First-principles data

harmonic transition-state theory on rev-vdW-DF2 gives CHCHCHC(ads) → CHCHC(ads) + CH(ads) on RuAl(100) with Al termination (remark: this method missed its lab check on barriers) a log10 of the forward rate constant in s⁻¹ at 200 °C of -0.3, a log10 of the forward rate constant in s⁻¹ at 300 °C of 2.0, a log10 of the forward rate constant in s⁻¹ at 400 °C of 3.6 and a log10 k_b (s⁻¹ per site, unit coverages) at 300 °C of 6.1.
PBEsol on r2SCAN+rVV10 geometries predicts that a tetragonal BaTiO3(001) thin film (space group P4mm) with platinum (001) top and bottom electrodes shorted together (9 cation planes thick, ending in TiO2, fcc Pt strained to fit the film, abrupt single-domain model, polarity named as it started) (remark: the same calculation in HSE06 missed its lab check; the film is so thin that its interfaces distort its middle; the film lost most of its polarization as it relaxed; carriers spilled into the film in r2SCAN+rVV10, so barriers and fields reflect a pinned band edge, not the interface) has an electron barrier Φ_e at the interface with negative bound polarization charge of -0.06 eV, a φ_Bn at the interface where P points from the film into the electrode of -0.11 eV, a depth of the valence-band maximum below the electrode Fermi level (P away from the interface) of 1.83 eV and a depth of the valence-band maximum below the electrode Fermi level (P toward the interface) of 1.89 eV.
rev-vdW-DF2 gives adsorbed CH3CH2CH2CH2 on the Si termination of C49-TiSi2(021) (indexed with a < c < b) (remark: this method missed its lab check) a formation energy referenced to gas-phase CH4 and H2 of 1.51 eV.
HISS gives near-interfacial V_O defect with one H atom added, a-HfO2 on a-InGa3Zn2O8 (depth in a-InGa3Zn2O8 = 2.5 Å, relative to interface 1) (remark: one site in one model; includes a wider rearrangement of the stack; a lower structure may be missing; the passivant doesn't stay bonded at the defect; not checked against measurements) a binding energy of H relative to a free H atom (positive if bound), Fermi level at the VBM of amorphous InGa3Zn2O8 of 6.79 eV and a binding energy of H relative to a free H atom (positive if bound), Fermi level at midgap of amorphous InGa3Zn2O8 of 4.89 eV.